DFT results

* amorphous Ta<sub>2</sub>O<sub>5</sub> surface with an OH density of 4.7 nm⁻², reaction O-[C4H12NSi]* + HfCl4 → O-HfCl3* + [C4H12NSi]Cl at a full inhibitor layer of bis(dimethylamino)dimethylsilane (bound by SiMe2(NMe2)2 + H* → SiC4H12N* + C2H7N; 3.1 per nm²), less one molecule per cell,, 1.27 nm² cell, gas at 10 Pa: transition-state theory on HSE06-D3(BJ)//r²SCAN+rVV10 (remark: not checked against measurements; one patch of a glass that a learned potential made; other bonds change too; the slab has a lower form; with estimated vibrations) log10 of the net rate per site in s⁻¹, ignoring competing reactions (150 °C) -9.7, log10 of the net rate per site in s⁻¹, ignoring competing reactions (250 °C) -8.0, log10 of the net rate per site in s⁻¹, ignoring competing reactions (350 °C) -6.9
* amorphous SiO<sub>2</sub> surface with an OH density of 4.1 nm⁻², reaction O-H* + Hf(NMe2)4 → O-Hf(NMe2)3* + HNMe2 (Hf(NMe2)4 = tetrakis(dimethylamido)hafnium) at a full inhibitor layer of 1,2,4-triazole (bound by triazole + OH* → C2H2N3* + H2O; 3.4 per nm²), less one molecule per cell,, 1.45 nm² cell, gas at 10 Pa: transition-state theory on ωB97M-V//r²SCAN+rVV10 (remark: not checked against measurements; from a constrained structure, not a true saddle; one patch of a glass that a learned potential made; the slab has a lower form; with estimated vibrations) log10 of the net rate per site in s⁻¹, ignoring competing reactions (150 °C) 4.1, log10 of the net rate per site in s⁻¹, ignoring competing reactions (250 °C) 4.1, log10 of the net rate per site in s⁻¹, ignoring competing reactions (350 °C) 4.0